Simulation summary

hydroxylated (101) surface of α-cristobalite SiO2, 4.9 OH nm⁻², all single silanols, reaction O-SbCl2* + Te(SiMe3)2 → O-SbCl(Te(SiMe3))* + SiMe3Cl (ligand swap with a co-reactant; following O-H* + SbCl3 → O-SbCl2* + HCl; the grafted Sb is bonded to one O of the surface), A = 1.63 nm² per surface cell
functional: r2SCAN+rVV10
TS distance between the Sb and Te atoms that become bonded: 2.79 angstrom
TS distance between the Si and Cl atoms that become bonded: 2.50 angstrom
TS bond length of the Te–Si bond that is cleaved: 3.20 angstrom
TS bond length of the Sb–Cl bond that is cleaved: 2.84 angstrom
lower bound on the magnitude of the imaginary frequency at the transition state: 122 cm-1